First-principles data

rhombohedral HfHgSe<sub>2</sub> (R-3m, #166) was studied in r²SCAN+rVV10, where its energy separation ΔE to the next valence band equals 0.12 eV.
Within r²SCAN+rVV10, monoclinic CeNa<sub>2</sub>Sb<sub>2</sub>S<sub>6</sub> (C2/m, #12) is found to have an energy separation ΔE to the next valence band of 0.29 eV.